crystal; space group; system; theory; wire-grid extinction ratio (ER) at λ = 365 nm [dB]; wire-grid polarizer transmittance at 365 nm [%]
CoTiO3; R-3; -; Meep, on r2SCAN with the gap of HSE06; 1.5; 94
orthorhombic ThRu2B2; Fddd; -; Meep, on r2SCAN; 38.6; 64
orthorhombic Sr2Mn2O5; Pbam; gap: G0W0, wavelength: 365, period: 100, width: 30, height: 150; Meep, on r2SCAN+U with the gap of VASP's G0W0@r2SCAN; 11.6; 77
monoclinic Ca3AgZn; P2_1/m; -; Meep, on r2SCAN; 7.3; 48
hexagonal CoNb3S6; P6_322; -; Meep, on r2SCAN; 28.2; 66
huebnerite manganese tungstate; -; -; Meep, on r2SCAN+U with the gap of HSE06; 2.0; 93
tetragonal BaPd2Sb2; P4/nmm; -; Meep, on r2SCAN; 20.4; 65
cubic Y3InN; Pm-3m; -; Meep, on r2SCAN; 20.4; 64
rhombohedral Sc5N4; R-3m; -; Meep, on r2SCAN; 12.1; 76
cubic Nd2MnGa6; Fm-3m; -; Meep, on r2SCAN; 33.6; 67
TiFePd6; P4/mmm; -; Meep, on r2SCAN; 32.2; 73
monoclinic IrMoO6; P2_1/c; -; Meep, on r2SCAN; 9.5; 66
tetradymite-type Hf2PTe2; -; -; Meep, on r2SCAN; 35.4; 63
tetragonal TlY5Se4; I4/m; -; Meep, on r2SCAN; 13.1; 62
TlCu2O2; Imma; -; Meep, on r2SCAN with the gap of HSE06; 13.0; 77
Mn6AlSi; P4/mmm; -; Meep, on r2SCAN; 32.3; 65